monoclinic Ga2O3, N interstitial, charge 0, spin 1/2, about C1 symmetry, nucleus: N with 1 O at 1.32 Å and 2 Ga at 1.89 to 1.94 Å, part of the defect and with the most spin
functional: hybrid DFT (HSE06)
isotropic ¹⁴N hyperfine coupling a: 30.4 MHz
axial ¹⁴N hyperfine coupling b (A∥ = a + 2b): 35.7 MHz
quadrupole coupling eQVzz/h of ¹⁴N: -4.21 MHz
field-gradient asymmetry η: 0.83
net spin on the atom (in its Voronoi cell): 0.670 electrons
net s spin on the atom (in its PAW sphere): 0.019 electrons

beta-Si3N4 (P6_3/m, #176), Si-site C adjacent to the O interstitial, charge -1, spin 1/2, about C1 symmetry, nucleus: N with 3 Si at 1.72 to 1.76 Å, 2.92 Å from the atom with the most spin
functional: hybrid DFT (HSE06)
remark: this charge is never the stable one
isotropic ¹⁴N hyperfine coupling a: 3.17 MHz
axial ¹⁴N hyperfine coupling b (A∥ = a + 2b): 2.85 MHz
quadrupole coupling eQVzz/h of ¹⁴N: -1.85 MHz
field-gradient asymmetry η: 0.13
net spin on the atom (in its Voronoi cell): 0.047 electrons
net s spin on the atom (in its PAW sphere): 0.002 electrons

sinoite (Si2N2O), Si-site Zn, charge 0, spin 1, about C1 symmetry, nucleus: N with 2 Si at 1.73 to 1.74 Å and 1 Zn at 1.99 Å, with the most spin, mean of 2 alike
functional: hybrid DFT (HSE06)
isotropic ¹⁴N hyperfine coupling a: 13.2 MHz
axial ¹⁴N hyperfine coupling b (A∥ = a + 2b): 18.5 MHz
quadrupole coupling eQVzz/h of ¹⁴N: 4.86 MHz
field-gradient asymmetry η: 0.40
net spin on the atom (in its Voronoi cell): 0.796 electrons
net s spin on the atom (in its PAW sphere): 0.019 electrons

wurtzite AlN (P6_3mc, #186), Al-site Ge, charge 0, spin 1/2, about Cs symmetry, nucleus: N with 3 Al at 1.86 to 1.90 Å and 1 Ge at 1.99 Å, 1.99 Å from the atom with the most spin, mean of 2 alike
functional: PBEsol on HSE06 geometries
remark: this charge is never the stable one
isotropic ¹⁴N hyperfine coupling a: 74.0 MHz
axial ¹⁴N hyperfine coupling b (A∥ = a + 2b): 5.68 MHz
quadrupole coupling eQVzz/h of ¹⁴N: 1.51 MHz
net spin on the atom (in its Voronoi cell): 0.135 electrons

hexagonal BN, B vacancy adjacent to a N vacancy, at the measured lattice, charge -1, spin 1/2, about C2v symmetry, nucleus: N with 3 B at 1.44 to 1.50 Å, 2.48 Å from the atom with the most spin, mean of 2 alike
functional: DD-PBE0 on HSE06 geometries
isotropic ¹⁴N hyperfine coupling a: 8.86 MHz
axial ¹⁴N hyperfine coupling b (A∥ = a + 2b): 1.27 MHz
quadrupole coupling eQVzz/h of ¹⁴N: 0.33 MHz
net spin on the atom (in its Voronoi cell): 0.020 electrons

wurtzite GaN, Ga vacancy, charge -1, spin 1, about Cs symmetry, nucleus: N with 3 Ga at 1.86 to 1.87 Å, 3.48 Å from the atom with the most spin, mean of 2 alike
functional: PBEsol on HSE06 geometries
isotropic ¹⁴N hyperfine coupling a: 4.83 MHz
axial ¹⁴N hyperfine coupling b (A∥ = a + 2b): 3.52 MHz
quadrupole coupling eQVzz/h of ¹⁴N: -1.22 MHz
net spin on the atom (in its Voronoi cell): 0.162 electrons